First-principles data

rev-vdW-DF2//r2SCAN+rVV10 predicts that the etch step (*O)3SiF + NH3(g) → (*O)2SiF(NH2) + *OH (NH3 breaking the Si-O back bond) on hydroxylated (101) face of α-cristobalite (SiO₂) bearing 4.9 Q³ silanols per nm² (supercell cross-section 1.63 nm²) (remark: not checked against measurements) has a reactant adsorption energy (negative if bound) of -0.79 eV, a reaction energy ΔEr (product relative to isolated reactants) of 0.27 eV and a reaction energy at the most favourable site found (product relative to separated reactants) of 0.16 eV. r2SCAN+rVV10 predicts that the reaction GeCl4(g) → GeCl3* + Cl* (dissociative adsorption) at two neighbouring top atoms (bare Si and bare Si) on otherwise hydrogen-terminated Si(111) surface (periodic surface cell, 1.15 nm²) (remark: not checked against measurements) has an adsorption energy before reaction (negative if bound) of -0.39 eV and a ΔE_rxn from the separated reactants to the product of -3.25 eV. HSE06-D3(BJ)//r2SCAN+rVV10 predicts that the reaction Ge-H* + MoO2Cl2 → Ge-MoO2Cl* + HCl (ligand exchange on a hydrogen-ended surface) on H-passivated Ge(100)-(2×1), each dimer atom bonded to one H (periodic surface cell, 1.28 nm²) (remark: not checked against measurements) has an adsorption energy before reaction (negative if bound) of -0.68 eV, a reaction energy after desorption of the gaseous product, relative to the separated reactants of 0.10 eV, an energy of reaction from isolated reactants to adsorbed products, before any product desorbs of -0.15 eV and a ΔE_des of the gaseous product of 0.25 eV. RPBE//r2SCAN+rVV10 predicts that the etch step (*N)Si(OH)3 + HF(g) → *NH + SiF(OH)3(g) (HF breaking the last Si-N back bond; once the site has reacted with 2 H2O) on β-Si3N4(0001) with 6.0 NH2 and 6.0 NH per nm² (1.50 nm² cell) (remark: not checked against measurements) has an adsorption energy before reaction (negative if bound) of -0.58 eV, a ΔEr from isolated reactants to desorbed products of -1.33 eV, an energy of reaction from the isolated reactants to the adsorbed products, without desorption of -1.69 eV and an energy change on desorption of the gaseous product of 0.36 eV. r2SCAN+rVV10 predicts that the reaction Si-H* + Ti(OiPr)4 → Si-Ti(OiPr)3* + iPrOH (ligand exchange on a hydrogen-ended surface) on hydrogen-terminated (100) surface of Si₀.₅Ge₀.₅ (2×1 reconstruction, one H per dimer atom) (periodic surface cell, 1.22 nm²) (remark: not checked against measurements; one random arrangement of the alloy) has an adsorption energy before reaction (negative if bound) of -0.80 eV, a reaction energy after desorption of the gaseous product, relative to the separated reactants of 0.44 eV, an energy of reaction from isolated reactants to adsorbed products, before any product desorbs of -0.04 eV and a ΔE_des of the gaseous product of 0.48 eV.